Calculated properties

* an antiparallel bilayer of SnSe2 midway between AbC AcB and AbC BaC stacking, at -4% biaxial strain, sites lettered from the bottom, anions in capitals: optB86b-vdW (remark: not checked against measurements; sensitive to the choice of valence shells) total energy relative to the AbC AcB stacking 17.91 meV per unit cell, vertical separation between the closest atomic planes of neighboring layers 3.172 angstrom
* an antiparallel bilayer of HfSe2 midway between AbC AcB and AbC BaC stacking, at -2% biaxial strain, sites lettered from the bottom, anions in capitals: HSE06-D3(BJ) on r2SCAN+rVV10 geometries (remark: not checked against measurements; sensitive to the layer spacing, which this method didn't relax) total energy relative to the AbC AcB stacking 18.75 meV per unit cell
* antiparallel bilayer ZrSe₂ halfway between the AbC AcB and AbC BaC stackings, bottom-up stacking notation, uppercase anions: HSE06-D3(BJ) on r2SCAN+rVV10 geometries (remark: not checked against measurements; sensitive to the layer spacing, which this method didn't relax) total energy relative to the AbC AcB stacking 21.49 meV per unit cell
* an antiparallel bilayer of SnS2 in AbC CbA stacking, at +4% biaxial strain, sites lettered from the bottom, anions in capitals: DFT-LDA (remark: not checked against measurements) total energy relative to the AbC AcB stacking 106.51 meV per unit cell, vertical separation between the closest atomic planes of neighboring layers 3.683 angstrom